1. the reaction Ru(dmpd)2* → Ru(dmpd)* + dmpd* on Ru(0001) precovered with 0.6 dmpd per nm², 1.59 nm² cell, dmpd: 2,4-dimethylpentadienyl: harmonic transition-state theory on rev-vdW-DF2 (remark: this method missed its lab check on clean surfaces' barriers; the path may rise further; only an estimate, as no saddle converged; may be too fast, as any rise to the separated fragments isn't counted) log10 of the forward rate constant in s⁻¹ (200 °C) 1.7, log10 of the forward rate constant in s⁻¹ (300 °C) 3.8, log10 of the forward rate constant in s⁻¹ (400 °C) 5.2
2. Au adatom at a close-packed Rh(100) step: r²SCAN+rVV10 (remark: this method missed its lab check on barriers; the program warned about an electronic state; the slab's magnetism may be an artefact) hopping barrier on the upper terrace 0.619 eV, hopping barrier along the step's foot 0.390 eV, barrier for descending the step by a hop, from its upper edge 0.797 eV, Ehrlich-Schwoebel barrier by a hop (descent saddle less terrace saddle) 0.208 eV
3. gallium monoarsenide, Ga–H defect pair (Ga(As)–H(i)), M_tot = 1 μ_B at q = 0, M_tot = 0 μ_B at q = -1: DD-r²SCAN + one-dimensional multiphonon theory with HSE06 coupling (remark: from an extrapolated curve; other routes probably dominate; such values missed their lab check badly, and real capture can be far faster) direct multiphonon capture cross-section at 300 K (hole capture at charge -1) 1.3e-15 cm²
4. β-gallium sesquioxide, substitutional Cd on the Ga site, gallium site having 6 oxygen neighbours, mean distance 2.00 Å, excess of spin-up over spin-down worth 2 μB at charge +1 and 1 μB at charge 0: HSE06 hybrid DFT (remark: the host also self-traps holes; such barriers missed their lab check, and real ones can be far lower) classical capture barrier from the configuration-coordinate curves (hole capture at charge 0) 0.00 eV, Marcus capture barrier (hole capture at charge 0) 0.01 eV
5. aluminium (space group Fm-3m), Cu_Al–Ti_Al defect pair, separated by 4.85 Å, their lattice sites by 4.88 Å, 2 host atoms adjacent to both, 108-site supercell: PBEsol on rescaled r²SCAN geometries (remark: the same calculation in r2SCAN missed its lab check on indium's pairs in Cu and Ag; may not be converged with the k-mesh) binding energy (positive if they attract) 0.034 eV
6. acid-assisted Si–H hydrolysis of SiF3-H in water (acid: H3O⁺), 1 M etchant, 3 more waters treated explicitly, associative channel, distinct from the lowest-lying path found: ωB97M-V/SMD//B3LYP-D4 (remark: this method missed its lab check; probably too high, as the hydronium must stay beside the bond) Gibbs energy barrier at 25 °C (largest rise from the reactants or any minimum reached first) 105.9 kJ/mol
7. hydroxylated monoclinic HfO2(-111), with 2.3 terminal OH and 2.3 bridging OH per nm², C atom (bonded to H and C, and to O of the surface) of intact adsorbed C2H2, coverage 0.76 per nm²: PBEsol ΔSCF on r²SCAN+rVV10 geometries (remark: its lab check passed, but had no case like this; a bond of the surface opens) core-level C 1s binding energy (from the vacuum level of the adsorbate-free surface, calibrated to one measured line) 290.51 eV
8. LaF3(0001) facet, ligand transfer F* + TiBr4 → Br* + TiFBr3, which hands Br to a top La atom (originally bonded to 9 F), in-plane supercell area: 1.33 nm2: r²SCAN+rVV10 (remark: not checked against measurements) adsorption energy before reaction (negative if bound) -1.30 eV